DFT results

sodium thallium copper telluride NaTl2CuTe2 (Ibam, no. 72)
functional: r²SCAN+rVV10
mean net atomic charge of Na from Bader analysis: 0.82 e
mean net atomic charge of Tl from Bader analysis: 0.37 e
mean net atomic charge of Cu from Bader analysis: 0.21 e
mean net atomic charge of Te from Bader analysis: -0.89 e

Ca-La-Mg compound CaLa5Mg4 (P4/mmm, no. 123)
functional: r2SCAN
N(E_F): 0.84 per eV per atom

Ba2Rh3InSn4 (P-4m2)
functional: r2SCAN
CIE L*: 78
colour parameter a*: 4
b* coordinate in CIELAB colour space: 14
C*: 14

Y-Sc-Ir-Zn compound YScIrZn (F-43m, no. 216)
functional: r2SCAN
mean net atomic charge of Y from Bader analysis: 1.61 e
mean net atomic charge of Sc from Bader analysis: 1.56 e
mean net atomic charge of Ir from Bader analysis: -2.39 e
mean net atomic charge of Zn from Bader analysis: -0.78 e

calcium gallium silicide CaGaSi (I41md, no. 109)
functional: r2SCAN
maximum ρλ over the transport axes: 18.4 ×10⁻¹⁶ Ω m²

hafnium zirconium aluminum antimonide Hf3Zr3AlSb2 (P-62m, no. 189)
functional: r2SCAN
average volume per atom: 21.8 Å3/atom

C4H14N16O2 (P-1, no. 2)
functional: r²SCAN+rVV10
energy separation between the two highest valence bands: 0.54 eV

Cs2TaBr5Cl (I4mm)
functional: HSE06
calculated band gap: 1.34 eV

ScNi4Al8 (I4/mmm)
functional: r2SCAN
ε_1 at 633 nm: 0.36
dielectric loss factor ε″ at 633 nm wavelength: 17

SrAuO2 (C2/m)
functional: r2SCAN
average volume per atom: 15.8 Å3/atom

rubidium cobalt rhodium sulfide RbCoRhS3 (P21/m, no. 11)
functional: r2SCAN
electron effective mass m*: 4.70 m₀

Ca-Pt-In compound Ca8Pt2In (C2/m, no. 12)
functional: r2SCAN
CIE L*: 81
colour parameter a*: 0.00
b* coordinate in CIELAB colour space: 7
C*: 7